DFT results

According to DFT-PBEsol, hcp Ti (10-14)[1-210] symmetric tilt grain boundary (remark: the same calculation in r2SCAN missed its lab check; may depend on the cell's size) has an excess energy of the grain boundary per unit area of 0.736 J/m^2.

According to r²SCAN on r²SCAN+rVV10 geometries, an O atom (in C9H9O3Ru; bonded to C; O-C 1.15 Å) of the adsorbed product of the step Ru(dmbd)(CO)3 → C9H9O3Ru* + H* (Ru(dmbd)(CO)3 dissociates at a C-H bond of one of the diene's methyls; dmbd = 2,3-dimethylbutadiene) on uncovered (111) face of platinum (adsorbed at a surface density of 0.94 × 10¹⁴ per cm²) (remark: the program warned about the relaxation's electronic state; the product may have lower forms) has an atoms-in-molecules (AIM) charge on O in the ground state of -1.14 e.

At the LAK on r²SCAN geometries level, GaN (P63mc) with Se on 2.78% of the N sites (1.2×10²¹ cm⁻³) (periodic array of neutral dopants, at the undoped r2SCAN lattice, no spin-orbit coupling) (remark: the same calculation in HSE06 missed its lab check) shows a Fermi level relative to the valence band maximum of 3.956 eV, an absorption-edge blueshift of 1.441 eV, an electron optical effective mass of 0.467 m_e and an unscreened plasma frequency of 1.90 eV.

At the DFT-r2SCAN level, lanthanum interstitial in amorphous Si2N2O (total cell charge +1, mean over cells of the lowest-energy site) (remark: a learned potential made the glass; the guest binds to a flaw of the glass in some cells) shows a M_tot of 0 μ_B.

According to BEEF-vdW on rescaled rev-vdW-DF2 geometries, C-doped stepped Ir(211) (one dopant atom on the Ir site 2.2 Å below the surface) (off-site relaxation of C) (remark: the same calculation in rev-vdW-DF2 missed its lab check on pure metals) has a substitution energy of C for Ir (C referenced to gas-phase CH4 minus 2 H2, Ir to solid Ir) of 2.13 eV and a seg. energy (ref. like site at depth 4.6 Å, negative favors this site) of -2.12 eV.

At the LAK ΔSCF on r²SCAN geometries level, an In atom (with a share of the trapped electrons; neighbours O at 2.15, 2.24, 2.24, 2.30 and 2.44 Å; nearest metal Ga at 2.68 Å; 2.86 Å from the defect) at interstitial H (charge -1; as a hydroxyl; nearest metals Ga at 2.4 Å, Ga at 2.5 Å, Ga at 2.5 Å, Ga at 2.8 Å and In at 2.9 Å) in a-In-Ga-O (cation ratio In:Ga = 1:1) (remark: not checked against measurements; a learned potential made the glass; it may ionize in a larger cell; metals trap two of the electrons, and in HSE06 such forms are almost never as stable as charge +1; includes a lasting rearrangement of the glass; without the cell's charged background, about 0.2 eV higher per unit of positive charge) shows an In 3d core-level shift (CLS) from the mean In binding energy in the pristine film of -0.72 eV.

At the r²SCAN on r²SCAN+rVV10 geometries level, an N atom (in a molecule with no bond to the surface; bonded to 2 C) of intact adsorbed imidazole on amorphous SiO2 with 4.1 Si-CH3 per nm² (coverage 0.69 per nm²) (remark: one small patch, and a learned potential made the glass) shows an atoms-in-molecules (AIM) charge on N in the ground state of -1.27 e, a final-state Bader charge of N, including the core-hole charge of -1.13 e and an adsorbate's uptake of Bader electrons in response to core ionisation (overstates the charge transfer) of 0.08.

At the ωB97M(2) with measured sublimation enthalpies and rev-vdW-DF2's formation energy of the solid level, the reaction 1/2 [RhCl(CO)2]2(g) + 3/2 [Al(CH3)2Cl]2(g) + 2 H2(g) → RhAl(s) + 2 Al(CH3)Cl2(g) + 2 CO(g) + 4 CH4(g) (remark: the same calculation in ωB97M-V missed its lab check) shows an enthalpy of reaction at 298 K of -2.24 eV.

According to DD-PBE0 on HSE06 geometries, a nearest-neighbor Al_Hf–N_O pair in m-hafnium oxide (charge -1, spin 1/2, on the O site with 3 Hf at a mean 2.08 Å, about C1 symmetry, nucleus: Hf with 6 O at 2.03 to 2.28 Å and 1 N at 2.17 Å, 2.17 Å from the atom with the most spin) (remark: this charge is never the stable one) has a site spin magnetisation (Voronoi-cell integration) of 0.002 electrons.

At the rev-vdW-DF2 level, the reaction Al(CH3CH(CH2)CH3)3(g) + Ni(EtCp)2(g) → NiAl(s) + 2 cyclo[C(CHCH3)CHCHCHCH](g) + 3 CH3C(CH2)CH3(g) + 5/2 H2(g) (remark: this method missed its lab check, putting depositions too far uphill) shows a reaction energy (electronic) of 2.19 eV, a ΔG at 200 °C with each gas at 1 bar of -2.37 eV, a ΔG at 300 °C with each gas at 1 bar of -3.17 eV and a ΔG at 400 °C with each gas at 1 bar of -3.98 eV.

At the RPBE//r²SCAN+rVV10 level, the reaction ZrCl2* + F* + HCl(g) → ZrCl3* + HF(g) at the added Zr atom (originally bonded to 6 F) on β-ZrF4(100) with one extra ZrF4 unit (1.54 nm^2 surface supercell) (remark: not checked against measurements) shows a reaction energy of the ligand's uptake of 0.31 eV.

At the HSE06 ΔSCF on r²SCAN geometries level, a Ga atom (neighbours O at 1.84, 1.89, 1.96, 2.00 and 2.03 Å; nearest metal Ga at 3.07 Å; 2.43 Å from the defect) at interstitial H (charge +1; as a hydroxyl; nearest metals Ga at 2.3 Å, Ga at 2.4 Å, Ga at 2.5 Å, Ga at 2.8 Å and Ga at 3.4 Å) in a-In-Ga-O (cation ratio In:Ga = 1:5) (remark: not checked against measurements; a learned potential made the glass; includes a lasting rearrangement of the glass; without the cell's charged background, about 0.2 eV higher per unit of positive charge) shows a Ga 2p core-level shift (CLS) from the mean Ga binding energy in the pristine film of 0.23 eV.